Calculated properties

Crystal  Symmetry  Case  Method  Remark  ⟨vF⟩ [×10⁵ m/s]
AlB2-type CaGa2  P6/mmm  r2SCAN structure  r²SCAN  the lattice has imaginary phonons at 295 K in one or more functionals  6.73